Relaxed structures from a DFT study of a Si vacancy near the interface of SiO2 on 4H-SiC(1-100)

They can include metastable forms and reference structures, such as a clean host or a free molecule. Learned potentials proposed many of the starting structures, and made any amorphous part.

A periodic cell (C80H4O69Si111, net moment 2 μB), relaxed in r2SCAN:
264
Lattice="12.3112 0 0 0 10.0772 0 -0.1149 0.7693 25.09" pbc="T T T"
Si 4.514 5.312 0.132
C 4.591 7.236 0.14
Si 7.64 5.167 0.173
C 7.768 7.089 0.192
C 1.478 7.167 0.226
H 3.034 10.001 0.219
Si 10.748 5.136 0.335
Si 1.471 5.279 0.283
C 10.742 7.026 0.363
O 5.605 2.015 0.553
Si 3.031 2.747 1.013
Si 12.305 2.633 1.137
C 9.156 4.55 1.138
C 3.039 4.65 1.138
C 6.069 4.85 1.055
Si 3.036 7.728 1.129
Si 6.162 7.738 1.076
Si 9.228 2.719 1.243
C 12.301 4.52 1.152
Si 12.276 7.746 1.179
Si 9.22 7.75 1.198
C 3.001 9.571 1.227
C 9.169 9.636 1.188
C 12.204 9.623 1.185
C 6.145 9.589 1.303
C 4.602 1.951 1.723
Si 1.475 0.171 2.034
C 1.553 2.066 1.988
Si 4.546 0.089 2.079
Si 10.71 0.176 2.1
C 10.78 2.071 2.083
Si 7.675 0.131 2.157
C 7.872 1.966 2.208
Si 3.061 5.212 2.914
Si 6.128 5.211 2.883
Si 9.194 5.204 2.92
Si 12.294 5.18 2.932
C 3.063 7.1 2.914
C 6.162 7.104 2.887
C 12.292 7.082 2.937
C 9.217 7.096 2.951
Si 4.679 2.678 3.666
Si 1.546 2.683 3.776
Si 10.772 2.685 3.841
C 1.528 4.57 3.817
C 4.607 4.562 3.769
C 7.663 4.575 3.805
C 10.744 4.573 3.813
Si 1.521 7.72 3.817
Si 4.609 7.713 3.796
Si 7.679 7.708 3.836
Si 10.758 7.715 3.837
C 1.498 9.611 3.817
Si 7.695 2.692 3.864
C 4.586 9.599 3.851
C 7.687 9.581 3.9
C 10.741 9.604 3.857
C 3.109 2.054 4.607
Si -0.022 0.164 4.721
Si 3.047 0.159 4.697
Si 6.136 0.153 4.721
C 6.143 2.048 4.673
C 0.008 2.061 4.7
C 9.244 2.058 4.748
Si 9.221 0.16 4.757
Si 1.521 5.2 5.596
Si 4.604 5.186 5.563
Si 7.676 5.201 5.591
Si 10.753 5.205 5.593
C 1.522 7.095 5.6
C 4.609 7.084 5.574
C 7.684 7.087 5.606
C 10.758 7.095 5.61
Si 3.079 2.679 6.419
Si 6.138 2.678 6.447
Si -0.009 2.685 6.473
Si 9.235 2.686 6.508
C -0.025 4.574 6.488
C 3.068 4.566 6.472
C 6.133 4.563 6.457
C 9.223 4.573 6.486
Si -0.019 7.721 6.499
Si 3.068 7.715 6.476
Si 6.145 7.716 6.476
Si 9.222 7.72 6.499
C -0.02 9.609 6.497
C 3.052 9.608 6.478
C 6.141 9.605 6.49
C 9.23 9.607 6.521
C 1.53 2.058 7.33
C 4.604 2.052 7.312
C 7.678 2.057 7.35
C 10.778 2.067 7.401
Si 1.518 10.24 7.371
Si 4.597 10.234 7.353
Si 7.684 10.239 7.377
Si 10.767 10.244 7.403
Si 6.133 5.2 8.228
C 6.155 7.093 8.246
Si -0.034 5.205 8.274
Si 3.068 5.198 8.266
Si 9.223 5.209 8.264
C -0.026 7.098 8.286
C 3.072 7.094 8.263
C 9.224 7.1 8.275
Si 1.51 2.678 9.109
Si 4.605 2.683 9.068
Si 7.675 2.687 9.118
C 1.505 4.567 9.138
C 7.667 4.574 9.094
Si 1.526 7.723 9.149
Si 4.631 7.71 9.141
C 4.605 9.595 9.121
C 7.691 9.613 9.149
Si 10.771 2.695 9.186
C 4.619 4.572 9.159
C 10.743 4.586 9.208
Si 7.687 7.728 9.155
Si 10.744 7.729 9.188
C 1.513 9.611 9.153
C 10.771 9.618 9.181
C 3.068 2.027 9.907
C 6.12 2.051 9.953
C 9.211 2.061 10.018
Si 3.071 10.207 10.007
Si 6.138 10.244 9.994
Si 9.229 10.254 10.048
C 0.007 2.08 10.1
Si -0.009 10.253 10.084
Si 7.658 5.217 10.842
Si 1.498 5.218 10.908
C 1.53 7.109 10.927
C 4.673 7.095 10.929
C 7.691 7.115 10.94
Si 4.658 5.202 10.975
Si 10.732 5.241 11.015
C 10.723 7.134 10.998
Si 3.049 2.682 11.605
Si 6.079 2.66 11.707
C 3.045 4.571 11.739
Si 9.222 2.671 11.79
C 9.133 4.547 11.771
Si -0.016 7.749 11.808
Si 3.119 7.68 11.775
Si 6.183 7.785 11.832
C 3.085 9.551 11.793
C 6.148 9.659 11.762
C 9.232 9.678 11.838
Si 0.003 2.739 11.92
C 6.217 4.533 11.852
C -0.03 4.634 11.918
Si 9.186 7.8 11.881
C -0.007 9.611 11.881
C 1.626 2.033 12.645
C 4.528 2.073 12.585
C 7.616 2.103 12.626
C 10.75 2.074 12.707
Si 1.578 10.206 12.686
Si 4.602 10.26 12.652
Si 7.659 10.316 12.67
Si 10.773 10.279 12.786
O 8.707 4.933 13.142
O 3.284 6.912 13.234
O -0.049 7.093 13.312
Si 2.997 5.318 13.448
Si 7.164 4.436 13.519
O 6.389 7.484 13.464
O 8.979 7.551 13.516
Si 0.092 5.491 13.602
H 10.683 2.467 13.732
O 2.139 2.503 13.947
O 7.319 2.822 13.88
Si 3.783 2.761 14.118
H 4.634 9.807 14.059
O 1.569 5.222 14.192
O 1.726 9.7 14.217
O 7.616 9.714 14.188
O 4.02 4.39 14.315
Si 7.659 8.085 14.339
O 10.828 9.822 14.36
O 11.369 5.076 14.767
O 6.661 5.116 14.861
O 4.228 2.078 15.488
Si 1.757 9.008 15.672
O 2.784 7.747 15.77
O 7.646 7.824 15.936
Si 11.183 9.427 15.895
O 0.232 8.537 15.979
Si 11.31 4.707 16.34
Si 6.109 5.183 16.376
O 5.082 6.439 16.428
O 10.976 3.127 16.459
O 9.947 8.697 16.602
O 2.279 10.127 16.736
O 11.499 0.645 16.789
Si 4.002 7.552 16.838
Si 4.194 2.862 16.906
O 5.477 3.816 16.963
O 2.938 3.874 17.043
O 10.111 5.513 17.045
O 0.434 4.959 17.089
O 4.627 9.061 17.084
Si 8.496 8.386 17.239
O 7.412 5.302 17.276
Si 11.672 2.064 17.463
O 0.913 2.455 17.686
Si 3.585 10.182 17.709
Si 1.517 3.956 17.788
O 4.162 1.607 17.935
O 7.771 9.684 17.945
Si 8.801 5.58 17.996
O 3.317 7.124 18.247
O 8.669 7.183 18.35
O 11.015 2.173 18.928
O 8.927 4.413 19.13
O 3.176 9.631 19.177
O 1.794 4.382 19.319
Si 8.013 10.269 19.477
Si 3.332 8.061 19.573
O 9.584 9.848 19.61
O 7.889 1.854 19.754
O 4.781 7.857 20.243
Si 8.558 3.315 20.296
O 2.056 7.65 20.442
O 11.673 8.216 20.353
Si 11.266 2.214 20.528
O 7.006 9.397 20.454
Si 10.656 9.435 20.743
Si 1.193 4.391 20.817
O 0.197 3.13 20.985
O 0.357 5.777 21.006
O 11.517 0.7 21.057
O 9.892 2.854 21.099
Si 0.59 7.381 21.052
Si 6.085 8.205 21.126
O 6.87 6.795 21.346
O 7.76 4.272 21.381
O 2.441 4.218 21.868
O 9.655 9.042 21.943
Si 7.775 5.712 22.163
O 9.212 6.494 22.355
O 0.631 7.893 22.568
O 5.505 8.658 22.561
Si 9.366 7.958 23.07
O 2.91 9.068 23.14
Si 2.732 4.545 23.424
Si 1.38 8.811 23.645
O 4.089 5.442 23.712
O 7.319 5.449 23.709
Si 4.442 9.104 23.676
O 0.664 10.288 23.667
O 10.367 0.875 23.91
O 1.442 5.44 23.86
O 8.002 8.358 23.919
H 10.672 5.49 24.014
O 10.656 8.139 24.039
O 4.821 10.691 23.962
O 7.4 1.272 24.105
O 2.815 3.266 24.458
Si 11.886 1.022 24.553
Si 8.963 1.285 24.659
O 12.17 2.635 24.749
O 9.147 2.901 24.823
Si 5.956 1.312 24.904

A periodic cell (C80H4O69Si111, charge -1, net moment 3 μB), relaxed in r2SCAN:
264
Lattice="12.3112 0 0 0 10.0772 0 -0.1149 0.7693 25.09" pbc="T T T"
C 4.598 7.218 0.148
Si 7.621 5.148 0.179
Si 4.52 5.302 0.158
C 7.77 7.073 0.19
C 1.492 7.183 0.233
H 3.055 10.031 0.176
Si 10.749 5.137 0.347
Si 1.481 5.293 0.301
C 10.75 7.026 0.369
Si 6.166 7.787 1.048
Si 3.057 2.785 1.085
C 9.153 4.536 1.125
C 6.064 4.824 1.073
Si 3.061 7.769 1.123
Si -0.004 2.647 1.153
Si 9.2 2.693 1.208
C 12.304 4.535 1.167
C 3.035 4.68 1.169
Si 9.22 7.755 1.188
Si 12.286 7.76 1.177
C 3.046 9.625 1.198
C 9.202 9.637 1.175
C 12.238 9.637 1.192
C 6.17 9.663 1.175
Si 1.51 0.2 2.031
Si 4.611 0.206 2.011
C 1.537 2.092 2.02
Si 7.669 0.165 2.088
Si 10.723 0.186 2.089
C 4.414 2.042 2.076
C 10.768 2.081 2.072
C 7.839 1.992 2.189
Si 3.054 5.248 2.934
Si 6.109 5.228 2.886
Si 9.179 5.206 2.91
Si 12.288 5.199 2.941
C 3.06 7.138 2.917
C 6.153 7.133 2.872
C 9.21 7.104 2.946
C 12.291 7.101 2.941
Si 1.526 2.704 3.804
Si 4.591 2.717 3.787
Si 7.655 2.71 3.845
Si 10.748 2.699 3.83
C 1.518 4.596 3.837
C 4.588 4.604 3.812
C 7.647 4.595 3.809
C 10.731 4.589 3.815
Si 1.521 7.749 3.816
Si 7.668 7.735 3.817
Si 10.749 7.732 3.829
Si 4.609 7.758 3.784
C 1.506 9.637 3.82
C 4.598 9.638 3.814
C 7.677 9.61 3.863
C 10.74 9.621 3.855
Si 3.057 0.188 4.693
Si 6.129 0.182 4.702
Si 9.206 0.181 4.733
Si 12.286 0.185 4.715
C -0.02 2.082 4.712
C 3.051 2.085 4.709
C 6.118 2.078 4.701
C 9.217 2.08 4.742
Si 1.51 5.225 5.609
Si 4.59 5.227 5.582
Si 7.662 5.224 5.587
Si 10.739 5.223 5.591
C 1.515 7.121 5.608
C 4.6 7.122 5.58
C 7.673 7.112 5.6
C 10.749 7.115 5.61
Si -0.03 2.705 6.481
Si 3.045 2.705 6.472
Si 6.126 2.702 6.461
Si 9.217 2.705 6.501
C 3.054 4.596 6.5
C 6.122 4.59 6.472
C 9.209 4.594 6.49
C 12.272 4.596 6.499
Si -0.028 7.742 6.498
Si 3.062 7.743 6.48
Si 6.136 7.744 6.473
Si 9.21 7.742 6.491
C -0.028 9.63 6.5
C 3.048 9.631 6.483
C 6.134 9.631 6.487
C 9.218 9.63 6.512
C 4.59 2.077 7.336
C 1.499 2.079 7.367
C 7.667 2.079 7.364
C 10.758 2.087 7.409
Si 1.509 10.262 7.374
Si 4.591 10.258 7.354
Si 7.674 10.262 7.372
Si 10.754 10.265 7.397
Si 6.124 5.223 8.235
Si 3.055 5.223 8.281
Si 9.211 5.228 8.264
Si 12.264 5.225 8.28
C -0.036 7.118 8.291
C 3.063 7.117 8.275
C 6.146 7.116 8.251
C 9.214 7.12 8.275
Si 1.489 2.697 9.131
Si 4.595 2.703 9.084
Si 7.666 2.706 9.126
C 7.658 4.594 9.105
Si 4.623 7.731 9.145
C 4.598 9.615 9.129
Si 10.755 2.712 9.191
C 1.491 4.588 9.155
C 4.609 4.593 9.174
C 10.73 4.604 9.217
Si 1.515 7.743 9.155
Si 7.677 7.747 9.155
Si 10.733 7.748 9.186
C 1.503 9.629 9.161
C 7.682 9.632 9.152
C 10.759 9.637 9.183
C 3.054 2.046 9.922
C 6.111 2.069 9.968
C 9.199 2.079 10.031
Si 3.062 10.226 10.011
Si 6.13 10.262 9.999
C -0.012 2.097 10.119
Si -0.021 10.27 10.088
Si 9.218 10.272 10.051
Si 7.649 5.234 10.85
Si 1.485 5.234 10.92
C 1.52 7.126 10.938
C 4.665 7.112 10.937
C 7.682 7.132 10.945
Si 4.649 5.219 10.984
Si 10.72 5.257 11.021
C 10.714 7.15 11.001
Si 3.037 2.698 11.617
Si 6.069 2.675 11.718
Si 9.211 2.685 11.8
C 3.034 4.586 11.752
C 9.123 4.561 11.783
Si 3.111 7.696 11.78
Si -0.028 7.763 11.815
Si 6.175 7.799 11.837
C 3.075 9.567 11.801
C 6.139 9.674 11.771
C 9.222 9.692 11.845
Si -0.013 2.753 11.933
C 6.208 4.548 11.866
C -0.043 4.649 11.933
Si 9.177 7.815 11.882
C -0.018 9.625 11.889
C 4.517 2.088 12.598
C 7.605 2.115 12.639
C 1.613 2.048 12.657
C 10.736 2.087 12.725
Si 1.569 10.221 12.692
Si 4.592 10.274 12.658
Si 7.65 10.326 12.68
Si 10.762 10.29 12.796
O 8.699 4.942 13.157
O 3.28 6.925 13.239
O 12.244 7.105 13.321
Si 7.155 4.447 13.528
Si 2.989 5.333 13.456
O 6.383 7.493 13.47
O 8.975 7.561 13.518
Si 0.082 5.505 13.616
H 10.667 2.476 13.75
O 7.31 2.834 13.895
O 2.124 2.518 13.96
Si 3.768 2.772 14.13
H 4.625 9.819 14.064
O 1.562 5.243 14.203
O 1.719 9.718 14.227
O 7.611 9.719 14.198
O 4.005 4.401 14.331
Si 7.656 8.088 14.344
O 10.82 9.824 14.37
O 11.375 5.085 14.797
O 6.651 5.121 14.874
O 4.206 2.076 15.496
O 2.791 7.744 15.745
Si 1.756 9 15.67
O 7.649 7.81 15.938
Si 11.185 9.408 15.898
O 0.233 8.516 15.967
Si 11.323 4.683 16.363
Si 6.106 5.167 16.391
O 11.01 3.096 16.452
O 5.074 6.418 16.452
O 9.953 8.671 16.606
O 11.515 0.617 16.801
Si 3.987 7.534 16.835
O 2.274 10.102 16.754
Si 4.191 2.844 16.922
O 5.48 3.791 16.967
O 2.947 3.867 17.078
O 0.439 4.935 17.126
O 10.11 5.458 17.076
O 4.62 9.037 17.093
Si 8.504 8.351 17.249
O 7.41 5.279 17.288
Si 11.693 2.038 17.471
O 0.934 2.43 17.701
Si 3.581 10.155 17.728
Si 1.526 3.936 17.828
O 4.16 1.581 17.942
Si 8.797 5.535 18.023
O 7.774 9.64 17.962
O 3.255 7.108 18.22
O 8.681 7.145 18.354
O 11.033 2.152 18.93
O 8.908 4.358 19.148
O 3.179 9.595 19.195
O 1.804 4.347 19.36
Si 8.022 10.206 19.504
Si 3.34 8.016 19.567
O 9.599 9.798 19.61
O 7.895 1.791 19.774
O 4.828 7.785 20.133
Si 8.561 3.25 20.323
O 11.706 8.169 20.327
Si 11.284 2.167 20.535
O 2.091 7.598 20.471
O 7.019 9.32 20.47
Si 10.681 9.379 20.738
Si 1.207 4.354 20.866
O 11.547 0.647 21.035
O 0.206 3.09 21.003
O 0.377 5.745 21.043
O 9.908 2.792 21.103
Si 0.611 7.351 21.07
Si 6.109 8.077 21.081
O 6.932 6.682 21.233
O 7.78 4.19 21.418
O 2.443 4.17 21.921
O 9.687 8.975 21.932
Si 7.799 5.652 22.161
O 9.244 6.431 22.326
O 5.476 8.353 22.527
O 0.614 7.911 22.568
Si 9.38 7.892 23.063
O 2.933 8.973 23.103
Si 2.747 4.523 23.478
Si 1.41 8.8 23.645
Si 4.476 8.972 23.624
O 4.081 5.45 23.735
O 7.319 5.472 23.701
O 0.753 10.306 23.679
O 4.962 10.51 23.767
O 7.611 0.926 23.888
O 10.476 0.857 23.889
O 1.451 5.435 23.884
O 8.005 8.245 23.889
H 10.69 5.487 24.027
O 10.659 8.115 24.038
O 2.821 3.27 24.536
Si 11.963 1.033 24.562
Si 9.039 1.207 24.597
Si 6.116 1.272 24.597
O -0.102 2.652 24.761
O 5.845 2.804 24.794
O 9.119 2.831 24.803

A periodic cell (C80H4O69Si111, charge -1, net moment 1 μB), relaxed in r2SCAN:
264
Lattice="12.3112 0 0 0 10.0772 0 -0.1149 0.7693 25.09" pbc="T T T"
O 8.87 2.064 0.116
Si 7.59 5.082 0.217
Si 4.511 5.297 0.158
C 1.486 7.216 0.247
C 4.604 7.231 0.157
H 3.032 10.063 0.197
Si 10.735 5.157 0.341
Si 1.46 5.322 0.311
C 7.72 7.035 0.251
C 10.738 7.048 0.379
C 5.998 4.402 1.048
Si 3.011 2.813 1.096
C 5.718 2.858 1.061
C 9.162 4.59 1.132
Si 3.058 7.789 1.143
Si 6.163 7.799 1.084
Si 12.292 2.665 1.171
C 12.29 4.551 1.173
C 3.015 4.703 1.167
Si 9.197 7.733 1.236
Si 12.27 7.775 1.193
C 12.223 9.65 1.206
C 3.051 9.663 1.22
C 6.18 9.689 1.242
C 9.175 9.611 1.255
Si 9.153 2.793 1.56
C 4.614 2.205 1.904
Si 1.494 0.208 2.046
Si 4.616 0.254 2.033
C 1.538 2.1 2.026
Si 10.714 0.177 2.129
C 10.795 2.059 2.107
Si 7.678 0.202 2.246
C 6.15 7.082 2.85
Si 6.114 5.166 2.87
Si 9.173 5.207 2.929
Si 3.05 5.252 2.94
C 3.058 7.141 2.921
C 12.291 7.099 2.948
Si 12.28 5.198 2.951
C 9.221 7.091 2.982
Si 7.837 2.621 3.552
Si 1.538 2.705 3.811
Si 4.634 2.717 3.755
C 1.519 4.594 3.837
C 4.585 4.598 3.803
C 7.64 4.57 3.791
C 10.737 4.573 3.824
Si 1.518 7.745 3.824
Si 4.616 7.747 3.774
Si 7.67 7.678 3.842
C 1.508 9.634 3.825
C 4.605 9.644 3.806
Si 10.769 2.679 3.855
Si 10.754 7.719 3.851
C 7.677 9.518 3.942
C 10.751 9.599 3.879
C 6.195 2.062 4.578
Si -0.019 0.176 4.73
Si 3.065 0.179 4.692
Si 6.149 0.174 4.706
C 9.242 2.024 4.715
C 0.011 2.072 4.723
C 3.088 2.076 4.663
Si 9.212 10.218 4.759
Si 1.516 5.216 5.61
Si 4.603 5.216 5.572
Si 7.661 5.177 5.564
Si 10.745 5.203 5.595
C 1.521 7.111 5.609
C 4.609 7.115 5.57
C 7.678 7.064 5.619
C 10.758 7.093 5.624
Si 3.072 2.692 6.444
Si 6.168 2.679 6.379
Si -0.014 2.691 6.484
Si 9.218 2.675 6.462
C -0.029 4.581 6.5
C 3.065 4.584 6.487
C 6.126 4.563 6.454
C 9.214 4.563 6.476
Si -0.022 7.727 6.504
Si 3.071 7.732 6.475
Si 6.149 7.725 6.47
Si 9.213 7.711 6.498
C -0.016 9.614 6.507
C 3.057 9.62 6.477
C 6.139 9.616 6.489
C 9.231 9.596 6.53
C 4.622 2.061 7.291
C 7.678 2.057 7.336
Si 4.603 10.245 7.346
C 1.525 2.066 7.351
C 10.765 2.067 7.392
Si 1.521 10.249 7.371
Si 7.683 10.241 7.367
Si 10.763 10.245 7.399
Si 6.133 5.2 8.216
C 6.151 7.096 8.246
Si -0.039 5.209 8.277
Si 3.065 5.207 8.27
Si 9.216 5.202 8.251
C -0.027 7.102 8.295
C 3.071 7.103 8.268
C 9.221 7.094 8.28
Si 1.506 2.683 9.117
Si 4.615 2.688 9.051
Si 7.673 2.687 9.1
C 1.502 4.573 9.148
C 7.664 4.574 9.092
Si 4.631 7.716 9.137
Si 7.684 7.727 9.149
C 4.605 9.601 9.121
C 7.689 9.614 9.148
Si 10.762 2.695 9.174
C 4.619 4.577 9.16
C 10.738 4.586 9.209
Si 1.524 7.728 9.151
Si 10.739 7.729 9.185
C 1.514 9.615 9.157
C 10.769 9.618 9.184
C 3.074 2.033 9.903
C 6.121 2.053 9.95
C 9.205 2.062 10.014
Si 3.073 10.212 10.004
Si 6.138 10.246 9.989
Si 9.225 10.255 10.043
C 0 2.082 10.102
Si -0.012 10.255 10.081
Si 7.656 5.218 10.835
Si 1.494 5.221 10.911
C 1.528 7.112 10.934
C 4.671 7.098 10.931
C 7.688 7.116 10.941
Si 4.657 5.204 10.97
Si 10.726 5.242 11.011
C 10.721 7.134 11.001
Si 3.051 2.686 11.599
Si 6.078 2.662 11.7
C 3.044 4.574 11.742
Si 9.217 2.672 11.783
C 9.129 4.548 11.77
Si -0.02 7.749 11.811
Si 3.119 7.683 11.775
Si 6.181 7.787 11.829
C 3.083 9.555 11.796
C 6.146 9.661 11.762
C 9.228 9.679 11.839
Si -0.004 2.74 11.915
C 6.215 4.535 11.852
C -0.036 4.635 11.924
Si 9.182 7.8 11.878
C -0.011 9.612 11.884
C 1.623 2.036 12.638
C 4.527 2.077 12.588
C 7.612 2.105 12.625
C 10.744 2.076 12.707
Si 1.576 10.21 12.681
Si 4.601 10.263 12.65
Si 7.656 10.318 12.668
Si 10.768 10.28 12.785
O 8.704 4.933 13.144
O 3.285 6.914 13.236
O -0.058 7.092 13.318
Si 2.995 5.321 13.446
Si 7.159 4.437 13.513
O 6.386 7.488 13.466
O 8.977 7.554 13.517
Si 0.089 5.491 13.606
H 10.674 2.47 13.731
O 2.132 2.507 13.942
O 7.316 2.824 13.881
Si 3.775 2.763 14.116
H 4.633 9.813 14.059
O 1.568 5.228 14.195
O 1.721 9.713 14.22
O 7.614 9.717 14.189
O 4.011 4.391 14.324
Si 7.657 8.088 14.336
O 10.823 9.827 14.365
O 11.379 5.074 14.788
O 6.652 5.114 14.859
O 4.2 2.079 15.494
Si 1.753 9.009 15.666
O 2.782 7.749 15.757
O 7.645 7.824 15.935
Si 11.181 9.426 15.895
O 0.23 8.534 15.976
Si 11.315 4.7 16.358
Si 6.101 5.176 16.372
O 5.069 6.428 16.441
O 10.984 3.119 16.48
O 9.948 8.695 16.609
O 2.275 10.12 16.742
O 11.507 0.639 16.795
Si 3.986 7.543 16.838
Si 4.184 2.855 16.915
O 5.471 3.805 16.959
O 2.936 3.872 17.086
O 0.432 4.952 17.121
O 10.107 5.497 17.06
O 4.619 9.046 17.095
Si 8.494 8.379 17.241
O 7.405 5.295 17.272
Si 11.674 2.052 17.484
O 0.913 2.449 17.72
Si 3.579 10.171 17.718
Si 1.513 3.952 17.83
O 4.162 1.594 17.939
Si 8.79 5.567 18.003
O 7.77 9.676 17.951
O 3.269 7.119 18.233
O 8.663 7.173 18.348
O 11.011 2.144 18.945
O 8.903 4.395 19.133
O 3.165 9.619 19.184
O 1.781 4.377 19.363
Si 7.996 10.248 19.492
Si 3.309 8.043 19.57
O 9.563 9.825 19.637
O 7.873 1.836 19.765
O 4.772 7.816 20.2
Si 8.537 3.3 20.309
O 2.033 7.645 20.447
O 11.642 8.2 20.403
O 6.974 9.37 20.446
Si 11.248 2.196 20.55
Si 10.618 9.418 20.792
Si 1.177 4.381 20.865
O 0.176 3.118 21.003
O 11.485 0.685 21.09
O 9.877 2.847 21.103
O 0.351 5.773 21.054
Si 0.576 7.381 21.092
Si 6.067 8.156 21.107
O 6.87 6.757 21.312
O 7.747 4.253 21.395
O 2.412 4.19 21.923
O 9.6 9.04 21.98
Si 7.768 5.7 22.177
O 9.209 6.482 22.341
O 5.462 8.559 22.538
O 0.639 7.919 22.596
Si 9.325 7.934 23.103
O 2.909 9.105 23.165
Si 2.714 4.549 23.477
O 4.063 5.463 23.724
O 7.305 5.452 23.715
Si 1.377 8.851 23.673
Si 4.454 9.074 23.674
O 0.645 10.324 23.676
O 1.428 5.457 23.894
O 7.943 8.222 23.943
O 4.912 10.65 23.88
O 7.551 1.032 23.953
O 10.372 1.05 23.99
H 10.694 5.511 24.018
O 10.613 8.193 24.058
O 2.835 3.294 24.536
Si 11.906 1.082 24.597
Si 6.119 1.273 24.729
Si 8.954 1.273 24.776
O -0.094 2.69 24.771
O 5.91 2.915 24.99
